Formula & System & Functional & Result \\
\hline
Mn + Mn system (two neutral atoms in free space) & best candidate found for the electronic ground state & scalar-relativistic r²SCAN & highest occupied molecular orbital energy at a separation of 0.5 Å -4.51 eV; highest occupied molecular orbital energy at a separation of 0.6 Å -4.07 eV; highest occupied molecular orbital energy at a separation of 0.7 Å -4.15 eV; highest occupied molecular orbital energy at a separation of 0.8 Å -4.31 eV; highest occupied molecular orbital energy at a separation of 0.9 Å -3.37 eV; highest occupied molecular orbital energy at a separation of 1 Å -3.40 eV \\
fourth intermediate in the aqueous cleavage of the Si-N bond of SiF3-N(SiH3)2 (a cluster model of silicon nitride) by water (helped by H2SO4) & 3 further explicit waters, etchant at 1 mol/L, its parts already together, associative path; at this point: adduct & ωB97M-V/SMD//B3LYP-D4 & Si–N(leaving group) Wiberg bond index 0.44; IAO charge on the central Si atom 2.00 e; IAO atomic charge on the departing N atom -1.10 e; Wiberg bond index (WBI) for the new Si-O bond 0.72 \\